DFT results

| Compound | Space group | System | Theory | Remark | Result |
|---|---|---|---|---|---|
| monoclinic Ga2O3 | - | As incorporated on the O sublattice, charge 0, spin 1/2, on the O site with 3 Ga at a mean 1.91 Å, about Cs symmetry, nucleus: O with 3 Ga at 1.84 to 1.96 Å, 3.2 Å from the atom with the most spin, mean of 2 alike | PBEsol on HSE06 geometries | this charge is never the stable one | isotropic hyperfine parameter a for ¹⁷O -20.3 MHz; anisotropic ¹⁷O hyperfine coupling constant b (A∥ = a + 2b) -4.44 MHz; ¹⁷O quadrupolar coupling constant CQ 6.60 MHz; Voronoi atomic spin population ρ 0.033 electrons |
| a-In–Ga–Zn–O with cation ratio In:Ga:Zn = 2:1:2 | - | O atom (neighbours Ga at 1.80 Å (which has 4 O), In at 2.11 Å (5 O), In at 2.17 Å (5 O); 1.6 Å from the defect) at an O vacancy (charge +2; the missing O was bonded to 2 In, 1 Ga and 1 Zn; nearest metals Zn at 2.0 Å, Ga at 2.4 Å, In at 2.4 Å, In at 2.4 Å and Zn at 3.2 Å) | r²SCAN | such values missed their lab check; a learned potential made the glass; includes a lasting rearrangement of the glass | ¹⁷O quadrupolar coupling constant C_Q 3.90 MHz; ηQ 0.77 |
| amorphous In-Zn-O with In:Zn = 1:3 | - | O atom (neighbours Zn at 1.94 Å (which has 4 O), Zn at 1.96 Å (3 O), In at 2.20 Å (5 O), Zn at 2.21 Å (5 O); 2.81 Å from the defect) at an O vacancy (charge +1; the missing O was bonded to 1 In and 3 Zn; nearest metals Zn at 1.9 Å, Zn at 2.0 Å, Zn at 2.1 Å, In at 2.2 Å and Zn at 3.1 Å) | HSE06 on r²SCAN geometries | a learned potential made the glass; it may ionize in a larger cell; this form is never the stable one in HSE06 | local s spin magnetization inside the PAW sphere 0.006 electrons; on-site p spin magnetisation within the PAW radius 0.050 electrons |
| gaseous MoO(NHSi(NH2)3)(OH)Br2 | - | - | ωB97X-V | - | dipole moment 7.82 D |
| Si(100)(2×1) with 0.5 ML NH2 and 0.5 ML H paired on each dimer, with NH2 confined to one side of the row | - | Cl atom (bonded to Si of the surface) of reacted ClF3 (split into Cl (on Si) and 3 × F (on Si)), coverage 0.85 per nm² | r²SCAN ΔSCF on r²SCAN+rVV10 geometries | not checked against measurements; other products may be lower | Cl 2p3/2 XPS peak shift in binding energy, referenced to Cl with 3 bonded F neighbours in ClF3 vapour -8.66 eV; Cl 2p3/2 initial-state shift vs. Cl bound to 3 F in ClF3(g) -6.50 eV; final-state contribution to the Cl 2p3/2 core-level shift relative to Cl bonded to 3 F in gas-phase ClF3 -2.16 eV |
| the aqueous oxidation of the Si-Si bond of Si(OSiH3)2(SiH3)-SiH3 (a cluster model of silicon under its native oxide) by HO2⁻ | - | 3 further explicit waters, etchant at 1 mol/L, multistep oxidation | ωB97M-V/C-PCM//B3LYP-D4 | this method missed its lab check; the change with temperature is unreliable; rough, as its top isn't a saddle | log10 of the Eyring rate constant per bond (s⁻¹) at 80 °C and 1 M etchant 8.2 |
| SiF3I on Si-terminated C54-TiSi2(111) | - | - | RPBE//rev-vdW-DF2 | the same calculation in rev-vdW-DF2 missed its lab check | E_ads (negative if bound) 0.16 eV; ΔE_form (ref. HF(g), SiH4(g), HI(g), H2(g)) -3.82 eV |
| the reaction MoF2* + H* → MoF* + HF* on Mo(111) | - | - | rev-vdW-DF2 | this method puts whole depositions too far uphill | reaction energy at infinite separation of the adsorbed species 1.63 eV |
| wurtzite AlN | P6_3mc, no. 186 | Zn incorporated on the Al sublattice, net spin 1 μB at charge 0 and 0 μB at charge -1 | DD-r²SCAN | such values missed their lab check | E_rel (q = 0, from the q = -1 geometry) 0.68 eV; Huang–Rhys factor in charge state 0, starting from the geometry of charge state -1 16; effective vibrational energy ħΩ of the charge 0 state along the 0/-1 configuration coordinate 35 meV; E_rel (q = -1, from the q = 0 geometry) 0.89 eV; Huang–Rhys factor in charge state -1, starting from the geometry of charge state 0 17; effective vibrational energy ħΩ of the charge -1 state along the 0/-1 configuration coordinate 44 meV |
| the reaction AlFI* → AlI* + F* on Al/Co-terminated CoAl(110) | - | - | rev-vdW-DF2 | this method puts whole depositions too far uphill; a bond is so stretched that an adsorbate may be little more than its pieces | reaction energy at infinite separation of the adsorbed species 1.36 eV |
| BeTe | F-43m | twin lamella three spacings thick on (111), both faces together | HSE06 on r²SCAN geometries | not checked against measurements | fault energy per unit area 23.1 mJ/m² |
| Al(C2H5)Br2 on Al-terminated Al3Ti(110) | - | - | optB88-vdW//rev-vdW-DF2 | the same calculation in rev-vdW-DF2 missed its lab check on binding energies; some starts fell apart, so it may be short-lived | adsorption free energy in the harmonic approximation at 200 °C and 10 Pa -0.54 eV; adsorption free energy in the harmonic approximation at 300 °C and 10 Pa -0.27 eV; adsorption free energy in the harmonic approximation at 400 °C and 10 Pa 0.01 eV |
| W5Si3 | I4/mcm | Cl on Si's site, the 8h Si site | RPBE + defect scattering theory | not checked against measurements; spin-orbit coupling would change it | Δρ0,avg/c in the dilute limit 40.0 μΩ cm per at.% |
| a 2-atom Rh cluster on α-cristobalite SiO2(101) with 4.9 Si-H per nm² | - | lowest form found, including any reaction with the surface | r²SCAN+rVV10 | this method missed its lab check; it reacts with the surface, and a lower structure may well be missing | energy per atom to break the cluster up completely into isolated adatoms on the surface 0.79 eV; formation energy per atom with respect to bulk metal 2.36 eV; average energy per atom needed to remove all atoms of the cluster from the surface to vacuum as free atoms 3.43 eV |
| β-Si3N4 | - | As incorporated on the Si sublattice, charge +1, no free-carrier scattering, 1e20 defects/cm³ | r²SCAN + T-matrix and Boltzmann transport | this method missed its lab check on dopants that give free carriers; the defect's scattering is probably a little low; this method makes the pure crystal's conductivity far too high | mean phonon-defect scattering rate τ⁻¹ at a frequency of 2 THz 0.46 ns⁻¹; mean phonon-defect scattering rate τ⁻¹ at a frequency of 3 THz 4.1 ns⁻¹; mean phonon-defect scattering rate τ⁻¹ at a frequency of 4 THz 13 ns⁻¹; mean phonon-defect scattering rate τ⁻¹ at a frequency of 6 THz 110 ns⁻¹; mean phonon-defect scattering rate τ⁻¹ at a frequency of 8 THz 88 ns⁻¹; mean phonon-defect scattering rate τ⁻¹ at a frequency of 12 THz 85 ns⁻¹ |
| gas-phase reaction Ti(C5Me5)(OiPr)3 → Ti(C5Me5)(OH)(OiPr)2 + propene | - | - | r²SCAN-D4//PBE0-D3(BJ) | not checked against measurements | enthalpy of reaction at 298 K 78.3 kJ/mol |
| 3-layer stack of H-MoTe2 in AbA BcB CbC stacking | - | sites lettered from the bottom, anions in capitals | r²SCAN+rVV10 | not checked against measurements | mean electrostatic potential at the atomic positions in layer 2 referenced to that in layer 1 (bottom layer counted first) -43.2 mV; 2D electron density gained by layer 2 from layer 1 beneath it 1.44 ×10¹² cm⁻²; mean electrostatic potential at the atomic positions in layer 3 referenced to that in layer 2 (bottom layer counted first) -7.7 mV; 2D electron density gained by layer 3 from layer 2 beneath it 0.11 ×10¹² cm⁻² |
| IrCl(CO)(a) → IrCl(a) + CO(a), IrAl(110), Al/Ir termination | - | - | r²SCAN+rVV10//rev-vdW-DF2 | the same calculation in rev-vdW-DF2 missed its lab check | activation energy from the adsorbed reactant 0.96 eV |
| a-In–Ga–Zn–O with cation ratio In:Ga:Zn = 3:1:1 | - | O atom (bonded to 2 In, 1 Ga and 1 Zn; 3.57 Å from the defect) at an O vacancy holding two H (charge 0; as two H on metals; the missing O was bonded to 3 In; nearest metals In at 2.0 Å, In at 2.2 Å, In at 2.5 Å, Zn at 2.6 Å and In at 3.6 Å) | r²SCAN | not checked against measurements; a learned potential made the glass; with the core hole its sign may differ | O 1s BE shift (initial state only) vs. mean O BE of the defect-free film 0.03 eV; initial-state contribution to the O 1s binding energy shift, referenced to the same atom with no defect present 0.09 eV |
| the reaction Me-amd* + O* → CH3NC(CH3)NCH2* + OH* on Ru(10-11) | - | Me-amd: N,N'-dimethylacetamidinate | harmonic transition-state theory on optB88-vdW//rev-vdW-DF2 | the same calculation in rev-vdW-DF2 missed its lab check on barriers | log10 of the forward rate constant in site⁻¹ s⁻¹ at 200 °C and unit coverages -2.1; log10 of the forward rate constant in site⁻¹ s⁻¹ at 300 °C and unit coverages 0.6; log10 of the forward rate constant in site⁻¹ s⁻¹ at 400 °C and unit coverages 2.4; log10(k_rev/s⁻¹) at 300 °C, per site at unit coverages 1.5 |
| an isolated pair of neutral Na and Mn atoms | - | lowest electronic state found, relative to the separate atoms | scalar-relativistic PBE0 | not checked against measurements | pair interaction energy at an interatomic distance of 0.15 Å 9537.3 eV; pair interaction energy at an interatomic distance of 0.2 Å 5428.4 eV; pair interaction energy at an interatomic distance of 0.25 Å 3404.1 eV; pair interaction energy at an interatomic distance of 0.3 Å 2304.6 eV; pair interaction energy at an interatomic distance of 0.35 Å 1596.0 eV; pair interaction energy at an interatomic distance of 0.4 Å 1100.7 eV |
| amorphous In-Ga-Zn oxide (In:Ga:Zn = 1:3:6) | - | O atom (bonded to 1 In, 1 Ga and 2 Zn; 3.22 Å from the defect) at an O vacancy holding two H (charge +2; as one H on metal and a hydroxyl; the missing O was bonded to 1 Ga and 3 Zn; nearest metals Ga at 1.8 Å, Zn at 2.1 Å, Zn at 2.3 Å, Zn at 2.8 Å and Zn at 3.3 Å) | LAK on r²SCAN geometries | such values missed their lab check; a learned potential made the glass; the structure isn't a minimum in HSE06 | ¹⁷O quadrupolar coupling constant C_Q -2.73 MHz |
| an O vacancy with added 2 H near the interface of amorphous Al2O3 on amorphous InGaZnO4 | - | 1.6 Å into the amorphous InGaZnO4 from interface 2 | TASK | one site in one model; shallow levels aren't counted; the passivant doesn't stay bonded at the defect; a nearby site is lower; a lower state of another sort isn't counted; includes a wider rearrangement of the stack | stable charge state at the VBM of amorphous InGaZnO4 4 e; stable charge q with the Fermi energy at the amorphous InGaZnO4 conduction-band edge 2 e |
| amorphous In-Ga-O with In:Ga = 1:1 | - | Ga atom (bonded to 4 O; 3.54 Å from the defect) at interstitial H (charge +1; as a hydroxyl; nearest metals Ga at 2.4 Å, In at 2.6 Å, Ga at 2.9 Å, In at 3.0 Å and In at 3.2 Å) | HSE06 on r²SCAN geometries | such values missed their lab check; a learned potential made the glass | ⁷¹Ga quadrupolar coupling constant C_Q -12.3 MHz |
| gas-phase reaction AlCl2(OtBu) → AlCl(OtBu) + Cl | - | - | PBE0-D3(BJ) | not checked against measurements | bond-breaking enthalpy at 298 K 476.2 kJ/mol; ΔS_rxn at 298 K and 1 bar 138 J/(mol K) |
| isolated neutral N–Te atom pair | - | lowest electronic state found, the interaction energy over the bare nuclei's repulsion | scalar-relativistic r²SCAN | not checked against measurements | screening function at an interatomic distance of 1 Å 0.0127; screening function at an interatomic distance of 1.1 Å 0.00846; screening function at an interatomic distance of 1.2 Å 0.00526; screening function at an interatomic distance of 1.3 Å 0.00296; screening function at an interatomic distance of 1.4 Å 0.00137; screening function at an interatomic distance of 1.5 Å 0.000305 |
| hydroxylated monoclinic HfO2(001), with 7.6 bridging OH per nm² | - | band of the O-H stretch of hydrogen-bonded OH bonded to two Hf (the lower in wavenumber of 2 such; one mode per cell) at the reacting site after the step O-H* + HfCl4 → O-HfCl3* + HCl, 1.1 nm² cell | GGA-PBEsol | not checked against measurements; the product may have lower forms | IIR per cell (E ⊥ surface) 2.3 km/mol |
| gas-phase reaction GaEt → GaH + C2H4 | - | - | r²SCAN-D4//PBE0-D3(BJ) | not checked against measurements | enthalpy of reaction at 298 K 122.3 kJ/mol |
| hydrogenated amorphous carbon (a-C:H) with 36% H (modelled as C96H54) | - | reaction C=C + HF → C(F)-CH of one molecule with one C=C bond, at one 1.37 Å bond picked for a low product, with the attacked C bonded to 1 H and 2 C, and the double bond's other C to 3 C at angles of 108° and 127° to the bond | transition-state theory on r²SCAN+rVV10 | not checked against measurements; the glass is a bond-switching model; no tunnelling or back reaction | log10(A/s⁻¹) at 25 °C (ZPE term included in A) 13.8; log10 of the reaction rate constant k in s⁻¹ at 400 °C, starting from the molecular precursor state beside the bond -5.7; log10(r/s⁻¹) for the per-bond rate r at 400 °C and an equilibrium gas pressure of 1 bar -8.9; log10(A/s⁻¹) at 400 °C (ZPE term included in A) 12.7; log10 of the reaction rate constant k in s⁻¹ at 900 °C, starting from the molecular precursor state beside the bond 1.8; log10(r/s⁻¹) for the per-bond rate r at 900 °C and an equilibrium gas pressure of 1 bar -2.5 |
| a shorted capacitor of polar (Pca21) Hf0.5Zr0.5O2 (001) between W(110) electrodes | - | 8 cation planes thick, ordered alloy, bcc W strained to fit the film, abrupt single-domain model, polarization counted from cubic fluorite, with Ti in place of all the outermost cations at its top interface, at the top electrode | RPBE on r²SCAN+rVV10 geometries | the same calculation in r2SCAN+rVV10 missed its lab check; includes any change in the interface's bonding | electron barrier with polarization pointing away from the electrode minus that with it pointing toward the electrode -0.14 eV |
| the gas-phase reaction Al(N(CH3)2)(C2H5)2 → Al(N(CH3)2)(C2H5)(CH2) + CH3 | - | - | rev-vdW-DF2//PBE0-D3(BJ) | not checked against measurements | enthalpy of reaction at 298 K 336.4 kJ/mol |
| gaseous AlMe(OAc) | - | name: (acetato)(methyl)aluminium | B2GP-PLYP-D3(BJ)//ωB97X-D3(BJ) | not checked against measurements | IP_vert 7.04 eV; ionization energy (adiabatic) 5.94 eV; vertical EA 0.38 eV; adiabatic electron affinity (EA_a) 0.81 eV; VDE (anion) 1.28 eV |